1. In₄Ga₃AlN₈ (No. 156), neutral Inᵢ, calculated in a cell of 48 atoms: r²SCAN (remark: doubtful: the moment doesn't fit the electron count, so bands are partly filled on this k-mesh) total spin magnetic moment of the cell 0.888 μB, largest local magnetic moment (spin contribution) 0.127 μB
2. Hf₂TiCN₂ (No. 156), S_C, 1 out of 4: r²SCAN substitution energy E_sub 0.61 eV